Al1 Lu3 Te6 (R$\bar{3}$) was studied in HSEsol, where its calculated bandgap energy equals 1.0 eV.
arsenopyrite-type iridium pernitride was studied in HSE06, where its calculated bandgap energy equals 1.1 eV.
Within LDA, Li2 O6 S1 Si1 (R3) is found to have a calculated bandgap energy of 4.9 eV.
hexagonal Laves phase Mn$_2$Co$_3$Ge (-1.5% (11$\bar{2}$0) biaxial strain) was studied in r²SCAN, where its calculated bandgap energy equals 0.0 eV.
CuAl2PSe2 (I-4m2) was studied in M06-2X, where its calculated bandgap energy equals 4.6 eV.
Cu3 Pd1 Pt1 (Imm2) was studied in HSE06, where its calculated bandgap energy equals 0.0 eV.
When Nb1 Ru1 Si1 (TiFeSi type, oI36, Ima2) is measured, the band gap is 0 eV (a metal, no gap). Nb1 Ru1 Si1 (P$\bar{6}$2m) was studied in HSE06, where its calculated bandgap energy equals 0.0 eV.
Fe1 Mn1 (Pm$\bar{3}$m) was studied in GW (G0W0 from PBE), where its calculated bandgap energy equals 0.0 eV.
Within sX-LDA, Hf1 S6 Sn1 V1 (P312) is found to have a calculated bandgap energy of 0.0 eV.
AgCN (R3m) (+1% biaxial strain in the (11-20) plane, other dimensions held) was studied in TPSSh, where its calculated bandgap energy equals 4.3 eV.
Within SOGGA, Al5 Ga1 In2 S4 Te4 (Cm) is found to have a calculated bandgap energy of 0.0 eV.
Within HSE12s, Hg2 S1 Se2 Zn1 (P3m1) (under an applied pressure of 6 GPa) is found to have a calculated bandgap energy of 0.0 eV.